Computed values

With r²SCAN, we obtain for B6Ir2W (Cmcm, No. 63) a TDDFT reflectance at 58.4 nm of 43.8 %, a TDDFT reflectance at 30.4 nm of 1.18 %, a TDDFT absorption depth at 58.4 nm of 5.6 nm and a TDDFT absorption depth at 30.4 nm of 19.7 nm.

With r²SCAN, we obtain for S8V5 (C2/m, No. 12) a TDDFT reflectance at 58.4 nm of 20.7 %, a TDDFT reflectance at 30.4 nm of 0.10 %, a TDDFT absorption depth at 58.4 nm of 10.4 nm and a TDDFT absorption depth at 30.4 nm of 74.7 nm.